Task: estimate the r2SCAN ΔSCF on r2SCAN+rVV10 geometries result for a C atom (bonded to H, N and C; one of 2 alike) of intact adsorbed pyridine on Ir(111) with a quarter monolayer of O adsorbed at fcc hollows in a (2×2) pattern (coverage 0.98 × 10¹⁴ cm⁻²) (remark: its lab check passed, but had no case like this; at best metastable, as a reacted form is lower).
Answer: core-level C 1s binding energy (from the Fermi level, calibrated to one measured line) 284.91 eV

Q: What does r2SCAN+rVV10 give for H2Se on the bare (101) surface of anatase TiO2 (adsorbed without dissociation, 0.86/nm²)?
A: The net Bader charge on the adsorbate is 0.10 e and the vacuum level shift on adsorption is -0.36 eV.

Q: What does LAK give for NiAs-type PtBi (remark: not checked against measurements)?
A: The product ρλ of resistivity and mean free path (constant mean free path, along a) is 9.13 ×10⁻¹⁶ Ω m², the product ρλ of resistivity and mean free path (constant mean free path, along c) is 12.3 ×10⁻¹⁶ Ω m² and the product ρλ of resistivity and mean free path (constant mean free path, averaged over directions) is 9.98 ×10⁻¹⁶ Ω m².

Q: What does rev-vdW-DF2 give for *Hf(NH)Cl4 → *Hf(NH)Cl3 + *Cl on the Hf/N-terminated HfN(100) facet (remark: this method puts whole depositions too far uphill; the program warned about an electronic state)?
A: The reaction energy (each species adsorbed separately) is -0.47 eV.

Task: estimate the r2SCAN ΔSCF result for an In atom (neighbours O at 2.04, 2.09, 2.09 and 2.12 Å; nearest metal Zn at 3.02 Å; 2.4 Å from the defect) at an O vacancy (charge +2; the missing O was bonded to 2 In and 2 Zn; nearest metals Zn at 2.0 Å, Zn at 2.4 Å, In at 2.4 Å, In at 2.7 Å and Zn at 3.0 Å) in amorphous In-Ga-Zn-O (In:Ga:Zn = 5:1:6) (remark: not checked against measurements; a learned potential made the glass; without the cell's charged background, about 0.2 eV higher per unit of positive charge).
Answer: core-level In 3d binding-energy shift (relative to its element's mean in the defect-free film) 0.50 eV

Q: What does DD-PBE0 give for O_i in a-InGaZnO4 (quench rate 3 K/ps) (at a site where it rests at charge 0 as a peroxide ion, with O bonded to Ga at 2.06 Å, In at 2.37 Å, In at 2.44 Å, and O bonded to Ga at 1.86 Å, In at 2.44 Å) (remark: a learned potential made the glass; not checked against measurements, and a related check on crystals missed; a single hole may be bound too weakly; one site in one model)?
A: The transition level below conduction band (-1/-2) is 1.76 eV and the transition level above valence band (-1/-2) is 1.75 eV.

Q: What does rev-vdW-DF2 give for CF3C(O)2CHC(CF3)O adsorbed on Ru(0001)?
A: The shortest bond from adsorbate O to surface Ru is 1.99 Å, the shortest bond from adsorbate C to surface Ru is 2.23 Å, the longest O-C bond length within the adsorbate is 1.45 Å, the longest C-C bond length within the adsorbate is 1.56 Å and the longest C-F bond length within the adsorbate is 1.39 Å.

Q: What does transition-state theory on r2SCAN+rVV10 give for the reaction Si-O + HCl → Si-Cl + H-O of one molecule with one Si-O bond in SiCO glass without hydrogen (carbon content 9 at.%, represented by Si42C10O64) (attack on Si bonded to 3 O and 1 C, cleaving one typical 1.67 Å bond to O that bridges 2 Si at 131°) (remark: not checked against measurements; the glass is a bond-switching model; no tunnelling or back reaction)?
A: The log10 of the prefactor in s⁻¹ (including the zero-point term, 900 °C) is 11.2.

Task: estimate the rev-vdW-DF2 result for the reaction cyclo[CH(SiI2)CHCHCHCH]* → cyclo[CH(SiI)CHCHCHCH]* + I* on Si-terminated MnP-type RhSi(011) (axes b < a < c) (remark: not checked against measurements).
Answer: reaction energy (each species adsorbed separately) 0.07 eV

Task: estimate the ωB97M-V/SMD//B3LYP-D4 result for Ge(OH)3-H oxidation at the Ge-H bond (oxidant: H2O2, solvent: water) (pathway other than the lowest located, oxidation via two or more elementary steps, 3 additional waters treated explicitly, 1 molar etchant) (remark: this method missed its lab check; probably too high, as this functional overestimates saddles with a long O-O bond; ωB97M-V's barriers for Ge and SiGe are far above those from measured etch rates).
Answer: Gibbs energy barrier at 25 °C (largest rise from the reactants or any minimum reached first) 141.9 kJ/mol

Task: estimate the RPBE result for B2 NiAl (Pm-3m) (remark: not checked against measurements).
Answer: electron-phonon coupling constant λ 0.276, transport electron-phonon coupling constant λ_tr 0.317 and logarithmic average phonon energy ω_log 18.6 meV

Q: What does rev-vdW-DF2//r2SCAN+rVV10 give for GaEt3 adsorbed on bare Ge(100), with buckled dimers (p(2×2)) (coverage 0.78 per nm², intact) (remark: the same calculation in r2SCAN+rVV10 missed its lab check; at best metastable, as a reacted form is lower in r2SCAN+rVV10)?
A: The adsorption energy (negative if bound) is -1.04 eV.

Q: What does r²SCAN give for interstitial H in amorphous In-Ga-Zn oxide (In:Ga:Zn = 10:1:1) (remark: a learned potential made the glass; not checked against measurements; some of its traps are shallow in r2SCAN, and may ionise in a larger cell)?
A: The standard deviation over sites of the energy as a hydroxyl beside two trapped electrons less that as a hydride (charge -1) is 0.35 eV.

Q: What does rev-vdW-DF2 give for SiBr2I* → SiBrI* + Br* on the Si-terminated tetragonal WSi2(112) surface (remark: not checked against measurements)?
A: The reaction energy (each species adsorbed separately) is -0.52 eV.

Task: estimate the LDA result for wurtzite-structure Al0.67Sc0.33N with 16.7% of its cation sites occupied by Ga ((0001) film, +3% epitaxial strain, one Al24Sc16Ga8N48 SQS supercell, single-domain state) (remark: not checked against measurements).
Answer: elastic constant C11 284 GPa, elastic constant C12 142 GPa, elastic constant C13 132 GPa, elastic constant C33 140 GPa and elastic constant C44 116 GPa

Q: What does r2SCAN-D4//ωB97X-D3(BJ) give for the gas-phase dissociative electron attachment e⁻ + Ir(thd) → Ir + thd⁻ (thd: 2,2,6,6-tetramethyl-3,5-heptanedionato) (remark: not checked against measurements; includes a large, rough spin-orbit shift)?
A: The thermochemical threshold energy at 0 K is 0.72 eV.